DFT results

Calculations on orthorhombic antipolar ZrO2 (space group No. 61, Pbca) containing aluminum on 12.5% and molybdenum on 6.25% of its cation sites (stress-free, Zr26Al4Mo2O64 SQS supercell, one configuration) with DFT (r2SCAN) (remark: not checked against measurements; the monoclinic phase is strongly distorted) yield a total energy difference with respect to the monoclinic polymorph of 102.8 meV per formula unit.
With DFT (r2SCAN), we obtain for Ru-for-Ni substitution at the (111) twin interface in MnP-type NiSi (most stable site, solute coverage of 1 atom per 1.14 nm²) a d_min(Ru-Si) at the Ru solute of 2.40 Å, a d_min(Ru-Ni) at the Ru solute of 2.77 Å, a q_Bader of the Ru solute of -0.73 e and an atomic volume of the Ru solute (Voronoi) of 13.4 Å^3.
Calculations on ClF3 adsorbed on the hydroxylated (010) surface of β-Ga2O3 bearing 5.8 terminal OH/nm² and 5.8 bridging OH/nm² (molecular adsorption, coverage 0.73 nm⁻²) with r²SCAN+rVV10 (remark: partly dissociated, with a bond stretched by over 18%; at best metastable, as a reacted form is lower in r2SCAN+rVV10) yield an E_def(surface) of 0.83 eV, an adsorbate preparation energy of 1.08 eV, an adsorbate-surface interaction energy relative to the deformed fragments of -3.18 eV, a nonlocal dispersion contribution to the adsorption energy of -0.26 eV, a ZPE change on adsorption of 0.03 eV and a highest harmonic vibrational frequency of the adsorbate of 661 1/cm.
With DFT (r2SCAN), we obtain for an O atom (bonded to 3 Zr at 2.07 to 2.23 Å; 0.6 Å from the defect's centre; 4.5 Å into the amorphous ZrO2 from the electrode's outer plane) at an O vacancy (3.9 Å into the amorphous ZrO2 from the electrode's outer plane) in a stack of amorphous ZrO2 between TiN(001) electrodes with 5.2 more O per nm² (remark: one small model of the interface; includes a wider rearrangement of the stack; atoms move off their sites; the defect has rebonded away from its first site) a ground-state Bader charge of O of -1.36 e and an electron gain on the core-hole atom in bands within about 1 eV of the Fermi level of 0.00.
Calculations on the reaction O-H* + O-Ta(NMe2)4* → (O)2Ta(NMe2)3* + HNMe2 (later ligand exchange; following O-H* + Ta(NMe2)5 → O-Ta(NMe2)4* + HNMe2; the grafted Ta is bonded to two O of the surface) on hydroxylated m-ZrO2(001) surface with 7.5 nm⁻² of bridging OH (lateral cell size 1.07 nm²) with r²SCAN+rVV10 (remark: this method missed its lab check on barriers; other bonds change too) yield an overall ΔE‡ including the desorption step (greatest rise from any state to any that follows it) of 0.65 eV.
Calculations on a Si dangling bond (backed by three Si) (charge -1; 0.5 Å into the Si from the interface; nearest its centre are Si at 0.0 Å, Si at 2.3 Å and Si at 2.4 Å) in a stack of SiO2 on Si(001) with PBEsol on HSE06 geometries (remark: atoms' shifts narrowly missed their lab check; one small model of the interface) yield a Si 2p ΔBE due to the defect (initial state, single atom, r = 0.0 Å from the defect centre) of -1.02 eV, a Si 2p ΔBE due to the defect (initial state, single atom, r = 2.3 Å from the defect centre) of -0.46 eV, a Si 2p ΔBE due to the defect (initial state, single atom, r = 2.4 Å from the defect centre) of -0.50 eV, a Si 2p ΔBE due to the defect (initial state, single atom, r = 2.5 Å from the defect centre) of -0.56 eV, an initial-state O 1s core-level shift (CLS) in binding energy due to the defect for a single atom at 3.5 Å from its centre (lower in value of 2 inequivalent sites there) of -0.49 eV and an initial-state O 1s core-level shift (CLS) in binding energy due to the defect for a single atom at 3.5 Å from its centre (higher in value of 2 inequivalent sites there) of -0.35 eV.
Calculations on the ligand transfer F* + Ga(CH3)3 → CH3* + GaF(CH3)2, which hands CH3 to a top Al atom (originally bonded to 6 F) on 6-coordinate surface site on α-AlF3(01-12) (A = 1.92 nm² per surface cell) with r²SCAN+rVV10 (remark: this method missed its lab check on barriers; a higher saddle may lie on the way; a more strongly bound state lies off this path; the barrier may be largely the molecule's release from another site; the saddle may be that of another motion) yield an Ea,overall (largest rise from any state to a later one, incl. desorption) of 2.35 eV.
With harmonic transition-state theory on rev-vdW-DF2, we obtain for the reaction Ru(acac)3* + H* → Ru(acac)2* + Hacac* on Al-terminated RuAl(100) precovered with 11.2 H per nm² (1.61 nm² cell, Hacac: acetylacetone (enol), acac: acetylacetonate) (remark: this method missed its lab check on clean surfaces' barriers; the barrier may be far too high, as the path may not begin at the reactant's lowest pose; a lower path, on which other bonds change too, may exist; only an estimate, as no saddle converged; may be too fast, as any rise to the separated fragments isn't counted) a log10 of the forward rate constant in s⁻¹ at 200 °C, per site at unit coverages of -14.1, a log10 of the forward rate constant in s⁻¹ at 300 °C, per site at unit coverages of -9.4 and a log10 of the forward rate constant in s⁻¹ at 400 °C, per site at unit coverages of -6.0.
Calculations on tetragonal (P42/nmc) HfO2 with Mg on 6.25% of the cation sites and W on 6.25% of the cation sites (stress-free, one quasi-random Hf28Mg2W2O64 cell) with r²SCAN+rVV10 (remark: the tetragonal cell is distorted, and is tetragonal only on average) yield a V per cation of 33.23 Å^3.
With DFT (r2SCAN), we obtain for an O atom (neighbours Ga at 1.85 Å (which has 4 O), In at 2.20 Å (4 O), In at 2.22 Å (5 O), In at 2.32 Å (4 O); 2.76 Å from the defect) at an O vacancy with one H 3.1 Å away (charge 0; as H on metal; the missing O was bonded to 1 In, 1 Ga and 1 Zn; the metals nearest to the vacant site are In at 1.7 Å, Zn at 2.2 Å, Zn at 3.2 Å, In at 3.4 Å and Ga at 3.4 Å) in low-density a-InGaZnO4 (ρ = 4.75 g/cm³) (remark: a learned potential made the glass; this form is never the stable one in HSE06) a s-projected atomic spin population (PAW sphere) of 0.006 electrons and a l = 1 projected spin population in the atom's PAW augmentation sphere of 0.043 electrons.
With ωB97X-D3(BJ), we obtain for the addition WOCl4(g) + HBr(g) → W(OH)BrCl4(g) an entropy of reaction at 298 K and 1 bar of -134.1 J/(mol K) and a change in zero-point energy on reaction of 12.1 kJ/mol.
With DFT (r2SCAN), we obtain for an In atom (bonded to 5 O; 3.48 Å from the defect) at an O vacancy holding one H (charge -1; as H on metal; the missing O was bonded to 3 In; nearest metals In at 1.8 Å, In at 2.1 Å, In at 2.7 Å, In at 3.5 Å and In at 3.6 Å) in a-In-Zn-O (cation ratio In:Zn = 2:1) (remark: such values missed their lab check, which had only other elements; a learned potential made the glass; it may ionize in a larger cell; metals trap two of the electrons, and in HSE06 such forms are almost never as stable as charge +1) a ¹¹⁵In quadrupolar coupling constant C_Q of 87 MHz and a η (EFG) of 0.38.
With RPBE//rev-vdW-DF2, we obtain for SiHCl2_ad on the Si termination of tetragonal WSi2(112) already bearing F adatoms at an areal density of 14.5 nm⁻² (lateral cell area: 1.24 nm²) (remark: the same calculation in rev-vdW-DF2 missed its lab check on clean surfaces; the surface itself rearranges; the layer rearranges into a higher form than its reference, and a lower one may exist; the layer has a lower arrangement that the search missed; may include a further rebuilding of the surface) a formation energy relative to HCl(g), SiH4(g) and H2(g) of -0.39 eV.
With hybrid DFT (HSE06), we obtain for Mn on Ti's site in rutile TiO2 (P42/mnm) (charge 0, spin 3/2, about D2h symmetry, nucleus: Ti with 6 O at 1.92 to 2.00 Å, 3.56 Å from the atom with the most spin, mean of 4 alike) (remark: not checked against measurements) a nuclear quadrupole coupling constant CQ of ⁴⁷Ti of -21.1 MHz and a quadrupole asymmetry parameter of 0.76.
Calculations on the reaction F* + SiF3* → SiF4 (ligand's removal by a reducing agent's fragment; following SiF4 → SiF3* + F*; the grafted Si is bonded to two Cu of the surface) on Cu(111) surface, no adsorbates or surface termination groups (lateral cell area of 0.88 nm²) with RPBE//r²SCAN+rVV10 (remark: not checked against measurements) yield an activation energy Ea of 0.33 eV and an Ea,rev (from adsorbed products) of 0.23 eV.
With r²SCAN+rVV10, we obtain for the HfN/Zn0.67Mg0.33O/HfN stack in short circuit ((0001)-oriented wurtzite film, Hf-terminated (111) electrodes) (8 cation planes thick, ordered alloy with zigzag chains of the rarer cation, rock-salt HfN strained to fit the film, single domain, at the interface that the polarization points toward) (remark: not checked against measurements; an interface reacted) a d_int (last cation plane of the film to first plane of the electrode) of 3.14 Å, a first-layer buckling of the electrode of 0.01 Å, an areal charge density σ of the nearer electrode half from Bader analysis of 12.13 e/nm², a ⟨q_Bader⟩ of the film's outermost O atoms of -1.42 e and a largest outward offset of the film's O from its terminal cation layer of 2.05 Å.